Compound; Space group; System; Functional; Remark; Substitution energy [eV]
TiRuGe (titanium ruthenium germanide); Pnma; substitutional As on the Ge site, 1 in every 8 substituted; optB88-vdW; doubtful: it includes the strain energy of another functional's geometry; -0.46
ZrNb3Al2C2 (zirconium niobium aluminum carbide); P3m1; substitutional N on the C site (next to 3 Nb and 3 Zr), 1 in every 8 substituted; PET-OMat-S (machine-learned potential); -; -1.41
Cs2NbBr2I4; I4/mmm; substitutional Fe on the Nb site, 1 in every 4 substituted; r2SCAN meta-GGA; -; 0.47
Pd3B (palladium boride); Pnma; substitutional Ni on the Pd site (14-fold site), 1 in every 24 substituted; GGA-PBEsol; -; 0.47
Ti3SiO8; P2/m; substitutional Bi on the Si site, 1 in every 4 substituted; PET-OMat-S (machine-learned potential); -; 5.35
Pb2TiSnO6 (lead titanium tin oxide); R3; substitutional Al on the Pb site (site 2 of 2), 1 in every 8 substituted; r2SCAN meta-GGA; doubtful: a label or description may not fit the structure that was computed; -1.82
B-type scandia; -; substitutional Cu on the Sc site (site 2 of 3), 1 in every 12 substituted; HSE06 hybrid DFT; -; 8.90
zircon-type ScVO4; I41/amd; Nb substituting for Sc, 1 in 6; GGA-PBEsol; -; 3.59
B2 NiAl; Pm-3m; Ir substituting for Al, 1 in 16; HSE06 hybrid DFT; -; 1.14
Rb2NaAs; P63/mmc; Sn substituting for As, 1 in 8; GGA-PBEsol; -; 1.27
Mg2SiO4; P-3m1; Mn substituting for Mg (site 1 of 2), 1 in 12; GAM; -; 1.25
CdZn2SeTe2; Cm; substitutional As on the Te site (next to 2 Cd and 2 Zn), 1 in every 12 substituted; GGA-PBEsol; doubtful; 1.13
Zr2WTi2C5 (zirconium tungsten titanium carbide); R-3m; substitutional B on the C site (next to 6 Ti), 1 in every 20 substituted; r2SCAN meta-GGA; -; 1.11
In4AlAs5 (indium aluminum arsenide); I-4; substitutional Ga on the In site, 1 in every 16 substituted; r²SCAN+D3(BJ)-ATM+SOC; doubtful: it includes the strain energy of another functional's geometry; -0.04
In3Se2S; C2/m; substitutional I on the S site, 1 in every 6 substituted; rVV10; -; 0.35
dizirconium silicide; I4/mcm; substitutional Pb on the Si site, 1 in every 8 substituted; r2SCAN meta-GGA; -; 2.07